formula & system & functional & remark & relative Gibbs energy of the post-reaction complex (25 °C, separated reactants as zero) [kJ/mol] \\
\hline
HF$_{2}$⁻-induced Si–N scission of Si(OSiH$_{3}$)(NH$_{2}$)$_{2}$-NHSiH$_{3}$ (SiON cluster model) in water & 1 M etchant, 3 more waters treated explicitly, associative channel & PBE0-D3(BJ)/SMD//B3LYP-D4 & this method missed its lab check & -40.4 \\
the aqueous cleavage of the Al-Sb bond of Al(OH)2(H2O)-SbH2 (a cluster model of AlSb) by HF & 3 further explicit waters, etchant at 1 mol/L, a path on which the metal first binds the new group & LC-ωPBE-D3(BJ)/SMD//B3LYP-D4 & this method missed its lab check; includes the metal's uptake of water; the metal may hold too few waters & -112.0 \\
aqueous cleavage of the Si-O bond of Si(OH)2F-OSi(OH)3 (a cluster model of SiO2) by water (helped by acetic acid) & 1 M etchant, 3 more waters treated explicitly, associative channel & LC-ωPBE-D3(BJ)/SMD//B3LYP-D4 & this method missed its lab check & 21.2 \\
aqueous cleavage of the Si-F bond of Si(OSiH3)3-F (a cluster model of fluorinated SiO2) by water (helped by F⁻) & 1 M etchant, 3 more waters treated explicitly, associative channel & ωB97M-V/C-PCM//B3LYP-D4 & this method missed its lab check & 22.1 \\
aqueous-phase scission of the silicon–germanium bond in SiH(OH)$_{2}$-GeH$_{3}$ (a molecular model for SiGe) by the HF$_{2}$⁻ ion & 1 M etchant, 3 more waters treated explicitly, associative channel & PBE0-D3(BJ)/SMD//B3LYP-D4 & this method missed its lab check & -79.6 \\
the aqueous cleavage of the Hf-O bond of Hf(OH)3-OSi(OH)3 (a cluster model of a silicate of Hf) by HF & 3 further explicit waters, etchant at 1 mol/L, a path on which the metal first binds the new group & PBE0-D3(BJ)/SMD//B3LYP-D4 & this method missed its lab check; includes the metal's uptake of water; the metal may hold too few waters; forms with a further bridge, which can be much lower, were left out & -55.5 \\
aqueous cleavage of the In-O bond of In(OH)2(H2O)-OZn(OH)(H2O)2 (a cluster model of an oxide of In, Ga, Zn or Sn, such as IGZO or ITO) by oxalic acid & with 3 extra explicit water molecules and 1 M etchant, route where the new group first attaches to the metal & r2SCAN-D4/SMD//B3LYP-D4 & this method missed its lab check; includes the metal's uptake of water; the metal may hold too few waters; forms with a further bridge, which can be much lower, were left out & -77.3 \\
Ge-O bond cleavage in Ge(OH)$_{3}$-OH by HF$_{2}$⁻ in aqueous solution & 1 M etchant, 3 more waters treated explicitly, associative channel & r2SCAN-D4/SMD//B3LYP-D4 & this method missed its lab check & -21.8 \\
Si(OSiH$_{3}$)$_{2}$(OH)-OSiH$_{3}$ + HF$_{2}$⁻ + NH$_{4}$⁺ reaction (aqueous, Si-O cleavage, SiO$_{2}$ cluster model) & 3 additional explicit water molecules, 1 M preassociated etchant, associative pathway & r2SCAN-D4/SMD//B3LYP-D4 & this method missed its lab check & 17.2 \\
the aqueous cleavage of the Si-N bond of Si(NHSiH3)3-NH2 (a cluster model of silicon nitride) by HF with H3O⁺ & 3 further explicit waters, etchant at 1 mol/L, its parts already together, associative path & ωB97M-V/SMD//B3LYP-D4 & this method missed its lab check & -108.0 \\
the aqueous cleavage of the Ge-Si bond of Ge(SiH3)(OH)2-SiH3 (a cluster model of SiGe) by F⁻ & 2 further explicit waters, etchant at 1 mol/L, associative path & DLPNO-CCSD(T)/CBS//B3LYP-D4 plus ωB97M-V/SMD solvation & this method missed its lab check & -3.7 \\
Ge–Si bond cleavage in GeH(OH)$_{2}$-SiH$_{3}$ (a cluster model of SiGe) by F⁻ in aqueous solution & 1 M etchant, 3 more waters treated explicitly, associative channel & DLPNO-CCSD(T)/CBS//B3LYP-D4 plus ωB97M-V/SMD solvation & this method missed its lab check & 13.8 \\
Ga–O bond cleavage in the Ga silicate cluster model [Ga(OH)$_{3}$-OSi(OH)$_{3}$]⁻ by HF$_{2}$⁻ in aqueous solution & with 3 extra explicit water molecules and 1 M etchant, route where the new group first attaches to the metal & PBE0-D3(BJ)/SMD//B3LYP-D4 & this method missed its lab check; continuum solvation is poor at so high a charge; includes the metal's uptake of water; the metal may hold too few waters; forms with a further bridge, which can be much lower, were left out & 4.2 \\
aqueous cleavage of the Al-O bond of Al(OH)2(H2O)-OSi(OH)3 (a cluster model of a silicate of Al) by acetic acid & with 3 extra explicit water molecules and 1 M etchant, route where the new group first attaches to the metal & PBE0-D3(BJ)/SMD//B3LYP-D4 & this method missed its lab check; includes the metal's uptake of water; the metal may hold too few waters; forms with a further bridge, which can be much lower, were left out & -5.9 \\
aqueous reaction in which the HO$_{2}$⁻ anion oxidizes the silicon–tin bond of the SiGeSn model cluster SiH$_{2}$(OH)-SnH$_{3}$ & 1 M etchant, +3 explicit H2O, multi-step oxidation & ωB97M-V/C-PCM//B3LYP-D4 & this method missed its lab check & -452.4 \\
wet-etch step in which H$_{3}$PO$_{4}$ in water breaks the In-Sb bond of the InSb cluster model InCl$_{2}$(H$_{2}$O)-SbH$_{2}$ & with 3 extra explicit water molecules and 1 M etchant, route where the new group first attaches to the metal & r2SCAN-D4/SMD//B3LYP-D4 & this method missed its lab check; includes the metal's uptake of water; the metal may hold too few waters & 38.4 \\
aqueous-phase scission of the germanium–silicon bond in GeH$_{2}$(OH)-SiH$_{3}$ (a molecular model for SiGe) by the OH⁻ ion & 1 M etchant, 3 more waters treated explicitly, associative channel & ωB97M-V/SMD//B3LYP-D4 & this method missed its lab check & -5.6 \\
aqueous reaction in which the HO$_{2}$⁻ anion oxidizes the germanium–silicon bond of the SiGe model cluster Ge(GeH$_{3}$)(SiH$_{3}$)(OH)-SiH$_{3}$ & 1 M etchant, +3 explicit H2O, multi-step oxidation & PBE0-D3(BJ)/SMD//B3LYP-D4 & this method missed its lab check & -427.3 \\
water-induced Si–O bond scission in aqueous Si(OH)$_{2}$F-OSi(OH)$_{3}$ (a molecular model of SiO$_{2}$) & associative mechanism, in pure water, 3 extra water molecules treated explicitly & r2SCAN-D4/SMD//B3LYP-D4 & this method missed its lab check & 7.5 \\
cleavage of the Si–O bond in Si(OH)$_{3}$-OH by aqueous H$_{3}$PO$_{4}$ & 1 M etchant, 3 more waters treated explicitly, associative channel & DLPNO-CCSD(T)/CBS//B3LYP-D4 plus ωB97M-V/SMD solvation & this method missed its lab check & 17.6 \\
Zn–O bond scission in Zn(OH)(H$_{2}$O)$_{2}$–OGa(OH)$_{2}$(H$_{2}$O) by the HF$_{2}$⁻ ion in water (cluster model of In-, Ga-, Zn- or Sn-based oxides like IGZO or ITO) & with 3 extra explicit water molecules and 1 M etchant, route where the new group first attaches to the metal & ωB97M-V/C-PCM//B3LYP-D4 & this method missed its lab check; includes the metal's uptake of water; the metal may hold too few waters; forms with a further bridge, which can be much lower, were left out & -19.1 \\
aqueous cleavage of the Si-C bond of Si(OH)3-C≡CH (a cluster model of a low-k film, as made or after a plasma) by HF2⁻ & 1 M etchant, 3 more waters treated explicitly, associative channel & ωB97M-V/SMD//B3LYP-D4 & this method missed its lab check & -62.0 \\
the aqueous cleavage of the Si-O bond of SiF2-O in the ring SiF2O(SiH2O)2 (a cluster model of strained SiO2) by water & 3 further explicit waters, in pure water, associative path & PBE0-D3(BJ)/SMD//B3LYP-D4 & this method missed its lab check & -5.1 \\
the aqueous cleavage of the Ge-N bond of Ge(OH)3-NHGe(OH)3 (a cluster model of the oxidised surface of a nitride of Ge) by HF & 3 further explicit waters, etchant at 1 mol/L, associative path & r2SCAN-D4/SMD//B3LYP-D4 & this method missed its lab check & -21.0 \\